formula	space group	system	theory	remark	work function [eV]
VMn	Pm-3m	(110) surface, 8.0 Å film	revPBE	doubtful	4.66